DFT results

- AlInP₂Sn₄ (#187): PBE density of states within about 0.4 eV of the Fermi energy 0.454 states/eV per atom
- InGaN2 (Pmc21): PET-MAD-S 1.6 (machine-learned potential) ΔHf -0.37 eV/atom
- chromium monosilicide (001) (#198), 6.8-Å-thick slab: PBEsol (remark: doubtful) specific surface energy 2.48 J m⁻²
- N₃NbTa₂ (#174), Bi_Ta (3-fold site), x_Bi = 25%: rev-vdW-DF2 density of states within about 0.4 eV of the Fermi energy 0.251 states/eV per atom
- NaSScTe (#160): PBE C13 22.11 GPa, C33 64.54 GPa, C44 21.18 GPa, polycrystalline Poisson's ratio ν (Hill average) 0.244, speed of sound (longitudinal, polycrystalline) 4.427 km s⁻¹, aggregate shear-wave velocity VS 2.577 km s⁻¹
- Al₂GaSb₃ (112̄0) (#156), 8.7-Å-thick slab: HSE06 ionization potential (IP) 5.20 eV
- SrEuTi2O6 (Fm-3m): PBE density of states within about 0.4 eV of the Fermi energy 0.474 states/eV per atom, spin polarisation of the electronic states near the Fermi level 65.61 %, maximum local spin moment 6.591 μ_B
- HfSSe (#8), isolated sheet, 1-layer: PBE0@PBE calculated direct band gap 2.389 eV
- Ga₄Li₂PtRh (#166), neutral v_Li, 32 atoms/cell: LDA density of states within about 0.4 eV of the Fermi energy 0.354 states/eV per atom
- beta-moly disilicide (0001) (#180), 8.8-Å-thick slab: PBEsol specific surface energy 2.31 J m⁻²
- spinel iron thiochromite (#227), neutral v_Fe, 28-atom supercell, elemental reference states: PBE E_f 0.66 eV
- BInNSb (112̄0) (#160), 5.4-Å-thick slab: r2SCAN work function 4.58 eV